Compound	Space group	System	Functional	Remark	Result
yttrium(III) selenide	#167	on the lattice of La2Se3	r2SCAN	-	mean distance to the nearest neighbour 2.983 Å; mean distance from the Y site to its 6 nearest neighbours 3.009 Å
V3Mo	Immm	-	LDA	-	density of states within about 0.2 eV of the Fermi level 1.284 states/eV per atom; mean Fermi velocity 3.427 10⁵ m/s
δ-AuSn	P63/mmc	+2.4% biaxial strain in the (0001) plane	PBEsol	without LO-TO splitting	top optical phonon 172 cm-1
As2Cu3O8	#2	-	MS0	not the ground state	net moment 0.23 μB/atom
As2Ga5N2P	#8	-	r2SCAN	-	mean electron mass 0.07 m_e
AlAs3Ga2	#119	at 0.5 GPa	GFN1-xTB (tight binding)	-	volume 23.0 Å³/atom
AcNaSr2Te4	#10	-	r2SCAN	-	hole mass (harmonic mean over directions) 0.543 m_e
Al2Si	P-3m1	-	r2SCAN+D3(BJ)	-	density of states within about 0.2 eV of the Fermi level 0.306 states/eV per atom; mean Fermi velocity 10.94 10⁵ m/s
IrNaSSe	#160	-	MACE-MPA-0 (machine-learned potential)	-	volume 23.7 Å³/atom
AuBaCaSb	#216	-	HSE06	-	theoretical band gap 0.82 eV
GeSeH2	Cm	-	r2SCAN+rVV10	doubtful: two programs disagree under rev-vdW-DF2	lattice constant c 7.786 Å
chalcopyrite silver aluminum sulfide	#122	-1.2% biaxial strain in the (110) plane	PBEsol	-	energy relative to the unstrained cell 2.104 meV/atom; mean in-plane stress, positive in tension -1.335 GPa
Ag2YZn2	#139	+1.2% biaxial strain in the (110) plane	r2SCAN-L	-	theoretical band gap 0.00 eV
Zn2Cu	P4/nmm	-	HISS	-	lowest optical phonon at the zone centre (negative if imaginary) 82.77 cm⁻¹
Au3KS2	#164	-	PBEsol	without LO-TO splitting	top optical phonon 345 cm-1
CoNi3Si8	#221	-0.75% uniaxial strain along [110]	r2SCAN	-	phonon-limited resistivity at 300 K 7.7 μΩ cm
cesium cyanide	#59	-	LDA	-	lowest optical phonon at the zone centre (negative if imaginary) -29.44 cm⁻¹; mean electronic relative permittivity 2.306; long-wavelength refractive index (mean over directions) 1.519
Al4Nb3Ti3W2	#139	-	r2SCAN	-	theoretical band gap 0.00 eV
rock-salt hafnium nitride	#225	+2.4% uniaxial strain along [111]	PET-MAD-S 1.6 (machine-learned potential)	-	energy relative to the unstrained cell 4.501 meV/atom; uniaxial stress, positive in tension 5.419 GPa
Ba4BiZn5	#12	-	PET-MAD-S 1.6 (machine-learned potential)	-	shear modulus (Hill average) 11.08 GPa; Young's modulus (Hill average) 29.18 GPa; highest zone-centre vibration of the computed cell 171.4 cm⁻¹; Poisson's ratio (Hill average) 0.317; longitudinal speed of sound in a polycrystal 2.671 km/s; transverse speed of sound in a polycrystal 1.383 km/s
Ag3Cu5	#65	-	EAM (force field)	-	elastic Debye temperature 228.2 K
PbRhTa	#216	-	PBEsol	-	mean electron mass 0.27 m_e
ordered BaS0.5Se0.5	#166	on the lattice of Pb2SSe	r2SCAN	-	theoretical smallest direct gap 1.982 eV
HfS2Se4Sn2	#156	-	rVV10	-	shear modulus (Hill average) 19.08 GPa; Young's modulus (Hill average) 48.47 GPa; elastic constant C11 106.8 GPa; elastic constant C12 27.82 GPa; elastic constant C13 15.06 GPa
HgLaOSb	#129	on the lattice of LaHgAsO	r2SCAN	-	mean distance to the nearest neighbour 2.634 Å; mean distance from the Sb site to its 4 nearest neighbours 2.867 Å
ordered Ga0.8Al0.2As0.6Sb0.4	#160	-2.4% biaxial strain in the (10-10) plane	PET-OMAD-S+D3(BJ) (machine-learned potential)	-	lowest optical phonon at the zone centre (negative if imaginary) 28.11 cm⁻¹
Ag8Al	#139	-	HSE06	-	lowest optical phonon at the zone centre (negative if imaginary) 77.32 cm⁻¹
AcInO4Sr	#107	-	AM05	-	mean electron mass 0.31 m_e
hafnium(IV) nitride	#227	-	PBEsol	-	lowest optical phonon at the zone centre (negative if imaginary) 63.27 cm⁻¹
Ag2PbS2	#164	on the lattice of BaAg2S2	r2SCAN	without LO-TO splitting	top optical phonon 225 cm-1
Cs2KZrOF5	I4mm	-	HSE06	-	theoretical smallest direct gap 6.624 eV
Au2NbW	#47	on the lattice of NbWIr2	r2SCAN	doubtful	Drude plasma energy (mean over directions) 6.192 eV